{"formula": "boron nitride", "sg": "No. 216", "case": "substitutional As on the N site at the (111) intrinsic stacking fault, charge state 0", "xc": "HSE06 on r2SCAN geometries", "remark": "not checked against measurements", "E_seg at the site nearest the fault plane, negative for binding [eV]": -0.225}
{"formula": "iridium", "sg": "No. 225", "case": "Ge solute atom at an Ir lattice site, coherent TB on (111),", "xc": "RPBE on r2SCAN geometries", "remark": "not checked against measurements", "E_seg at the site nearest the fault plane, negative for binding [eV]": -0.106}
{"formula": "germanium", "sg": "No. 227", "case": "interstitial Pt at the (111) extrinsic stacking fault, charge state 0", "xc": "r2SCAN (VASP)", "remark": "not checked against measurements", "ΔE_seg (most stable site in or adjacent to the fault, < 0 if bound) [eV]": -0.170}
{"formula": "BAs", "sg": "F-43m", "case": "Te on As's site at the coherent twin boundary on (111), a rotation twin, charge +1", "xc": "PBEsol on rescaled r2SCAN geometries (VASP)", "remark": "not checked against measurements; uncertain by about 0.005 eV from the potential step across the fault", "dopant segregation energy at the site closest to the fault plane, taken from the side of the polar fault with the lower dopant energy, negative values meaning segregation is favored [eV]": -0.023}